Calculated properties

| Compound | Symmetry | System | Functional | Remark | E_f [eV] |
|---|---|---|---|---|---|
| tetragonal SrZr2Pt2 intermetallic | I4/mmm | neutral interstitial oxygen atom, 25-atom supercell, referenced to the pure elements | HSE06 | doubtful: it includes the strain energy of another functional's geometry | -3.2 |
| tetragonal Co2NiCuAl4 intermetallic | P4/mmm | neutral nickel monovacancy, 32-atom supercell, referenced to the pure elements | PET-OMat-S (machine-learned potential) | - | 1.0 |
| SrAg2SiSSe3 | P1 | neutral Se vacancy (site 3 of 3), 32-atom cell, from the pure elements | PET-MAD-S 1.6+D3(BJ) (machine-learned potential) | - | 2.4 |
| TiSi4C5 | Imm2 | neutral C vacancy (next to 2 Si and 2 Ti), 50-atom cell, from the pure elements | PBEsol | - | 1.7 |
| monoclinic ordered AlAs0.375Sb0.625 | Pm | neutral arsenic antisite on the antimony site (site 1 of 4), 64-atom supercell, referenced to the pure elements | HSE06 | doubtful: it includes the strain energy of another functional's geometry | -0.7 |
| Hf4Bi2AsP | P-3m1 | neutral Hf interstitial, 32-atom cell, from the pure elements | PBEsol | - | 4.0 |
| tetragonal NbSi7C8 | P-4m2 | neutral silicon monovacancy (site 3 of 3), 64-atom supercell, referenced to the pure elements | PBEsol | - | 5.2 |
| trigonal ordered Mg0.25Cd0.125Zn0.625O | P3m1 | neutral cadmium monovacancy, 64-atom supercell, referenced to the pure elements | r2SCAN-L | doubtful: it includes the strain energy of another functional's geometry | 3.8 |
| tetragonal YPt6Ga intermetallic | P4/mmm | neutral platinum monovacancy (next to 2 Ga, 8 Pt and 2 Y), 32-atom supercell, referenced to the pure elements | HSE06 | doubtful: it includes the strain energy of another functional's geometry | 1.5 |
| triclinic PtLa6Se3S2 | P-1 | neutral lanthanum monovacancy (next to 2 Pt, 1 S and 3 Se), 36-atom supercell, referenced to the pure elements | r2SCAN+D3(BJ)-ATM | doubtful: it includes the strain energy of another functional's geometry | 3.4 |
| Ba2Mg4Sn3Ge | P-4m2 | neutral Sn interstitial, 30-atom cell, from the pure elements | r2SCAN | doubtful | 1.8 |
| monoclinic InAu2Bi intermetallic | Pm | neutral indium monovacancy, 24-atom supercell, referenced to the pure elements | r2SCAN | - | 1.0 |